BaSrAgZn (R3m) by HSE06 (remark: doubtful) → mean Fermi speed 4.826 10⁵ m/s
AuPd (Pmmn, #59) by AM05 (remark: doubtful) → mean Fermi speed 3.206 10⁵ m/s
Ti (P6/mmm), -1.2% uniaxial strain along [1-100] by vdW-DF-cx → mean Fermi speed 2.251 10⁵ m/s
ZrTiAgIn (P4mm, #99), same cell size and shape as ZrTiCuIn by LDA (remark: doubtful) → mean Fermi speed 3.242 10⁵ m/s
AuZn2Ga (R3m, #160) by r2SCAN (remark: doubtful) → mean Fermi speed 12.23 10⁵ m/s
NaLaYAg (P4mm, #99) by HSE06 (remark: doubtful) → mean Fermi speed 2.759 10⁵ m/s
W2RuNi (Pmm2), +1% uniaxial strain along [001] by r2SCAN → mean Fermi speed 3.581 10⁵ m/s, total energy per atom referenced to zero strain 1.318 meV atom⁻¹, σ_uniaxial (tensile > 0) 3.163 GPa
LiCu3 (Pm-3m, #221) by WC (remark: doubtful) → mean Fermi speed 7.434 10⁵ m/s
Pd3Rh (Pm-3m), on the lattice of Pd3Ag by PBEsol (remark: doubtful) → mean Fermi speed 2.458 10⁵ m/s
RuAl3 (P-3m1, #164) by r2SCAN (remark: doubtful) → mean Fermi speed 5.938 10⁵ m/s
MgCu2Sn (P4/mmm, #123) by MS1 (remark: doubtful) → mean Fermi speed 10.70 10⁵ m/s
MoInZn2 (P4/mmm, #123) by HSE06 (remark: doubtful) → mean Fermi speed 6.067 10⁵ m/s
Ti2S (P-3m1) by r2SCAN-L (remark: doubtful) → mean Fermi speed 2.255 10⁵ m/s
CaLa3 (P-6m2, #187), same cell size and shape as CaY3 by PBEsol (remark: doubtful) → mean Fermi speed 2.018 10⁵ m/s
L12 Ag3Mg (Pm-3m, #221) by r2SCAN+D3(BJ) (remark: doubtful) → mean Fermi speed 12.85 10⁵ m/s
BaSr2Zn (P4mm) by MS2 (remark: doubtful) → mean Fermi speed 2.838 10⁵ m/s
Cu3Pt (Pm-3m) by r2SCAN (remark: doubtful) → mean Fermi speed 5.547 10⁵ m/s
PdNi2Zn (P4/mmm, #123) by r2SCAN+rVV10 (remark: doubtful) → mean Fermi speed 3.660 10⁵ m/s
AuSnBi (F-43m) by PBEsol → mean Fermi speed 7.586 10⁵ m/s
BaY (P63/mmc, #194) by HISS+SOC (remark: doubtful) → mean Fermi speed 2.244 10⁵ m/s
Sc2AuIn (P4/mmm, #123) by r2SCAN (remark: doubtful) → mean Fermi speed 3.828 10⁵ m/s
NbCu (Cmcm) by HISS+SOC (remark: doubtful) → mean Fermi speed 4.797 10⁵ m/s
WNbMoAl (P4mm, #99) by PBEsol (remark: doubtful) → mean Fermi speed 2.828 10⁵ m/s
LaCaPtAl (R3m, #160) by HSE06 (remark: doubtful) → mean Fermi speed 2.492 10⁵ m/s
SrPdCu2 (R-3m, #166), same cell size and shape as SrAgCu2 by mBEEF → mean Fermi speed 6.885 10⁵ m/s
ScZnGaSi (Pmmm, #47), same cell size and shape as ScZnGaAl by mBEEF (remark: doubtful) → mean Fermi speed 6.395 10⁵ m/s
MoSi2 (P4/mmm, #123) by HSE06 (remark: doubtful) → mean Fermi speed 7.346 10⁵ m/s
L12 Ni3Ge, -3% biaxial strain parallel to (111) by LDA → mean Fermi speed 1.600 10⁵ m/s, total energy per atom referenced to zero strain 30.91 meV atom⁻¹, mean biaxial stress (tension positive) -16.81 GPa
TaW2Nb (F-43m), on the lattice of TaW2Mo by LDA (remark: doubtful) → mean Fermi speed 7.944 10⁵ m/s
Ti2ZrC (C2/m) by HSE06 (remark: doubtful) → mean Fermi speed 2.661 10⁵ m/s
HfNbC2 (R-3m, #166), (11-20)-plane biaxial strain: +3%, cell clamped out of plane by MGGAC → mean Fermi speed 6.387 10⁵ m/s
RhPtZnSn (Pmmm, #47) by MS0 (remark: doubtful) → mean Fermi speed 10.02 10⁵ m/s